formula; system; method; remark; s-orbital spin population in the atom's PAW sphere [electrons]; atomic p spin population (PAW sphere) [electrons]
a-Ga2O3; "O atom (neighbours Ga at 1.83 Å (which has 4 O), Ga at 1.92 Å (3 O), Ga at 1.94 Å (4 O); 2.78 Å from the defect) at an O vacancy holding one H (charge 0; as H on metal; the missing O was bonded to 3 Ga; nearest metals Ga at 1.8 Å, Ga at 1.9 Å, Ga at 2.1 Å, Ga at 3.1 Å and Ga at 3.3 Å)"; r2SCAN meta-GGA; "a learned potential made the glass; this form is never the stable one in HSE06"; 0.004; 0.034
melt-quenched amorphous InGaZnO4 (quench rate 3 K/ps); "O atom (neighbours Zn at 2.00 Å (which has 4 O), In at 2.24 Å (6 O), In at 2.25 Å (6 O), In at 2.26 Å (6 O); 2.58 Å from the defect) at interstitial H (charge 0; as H on metal; nearest metals Zn at 1.8 Å, Zn at 1.9 Å, In at 2.5 Å, Ga at 2.8 Å and Zn at 3.4 Å)"; HSE06 on r2SCAN geometries; "a learned potential made the glass; the structure isn't a minimum in HSE06; this form is never the stable one in HSE06"; 0.003; 0.083